TASK run on substitutional Al at a Si dangling-bond site back-bonded to three N atoms near the SiO2/Si3N4 interface, in the amorphous Si3N4, 2.0 Å away from interface 1 (remark: one site in one model; the glass itself may hold the carrier; the same calculation in HSE06 missed its lab check) finished: (-1/-3) charge transition level above the a-Si3N4 VBM = 3.86 eV